We ran PBEsol+DMFT on a (110) film of Ta8Zn (about 14 Å thick, with Nb for the outermost Ta) and found that its largest screened d-shell local moment in the paramagnetic phase is 0.176 Bohr magnetons, its max. d-shell μ_inst is 1.805 Bohr magnetons and its effective mass enhancement is 1.059.